First-principles data

## amorphous InGaZnO4 with a low mass density of 5.24 g cm⁻³, O vacancy holding one H (charge 0; as H on metal; the missing O was bonded to 1 Ga and 2 Zn; nearest metals Ga at 1.8 Å, Zn at 1.9 Å, Zn at 2.1 Å, Zn at 2.8 Å and Zn at 3.8 Å)
LAK on r2SCAN geometries results
remark: not checked against measurements; a learned potential made the glass; it may ionize in a larger cell; this form is never the stable one in HSE06
standard deviation of the whole ESR pattern from In, Ga and H hyperfine splittings: 54.8 mT
standard deviation of the whole ESR pattern from In, Ga and H hyperfine splittings (without the nucleus that adds most): 8.9 mT
participation ratio of the spin (as a share of a cell of about 170 atoms): 0.049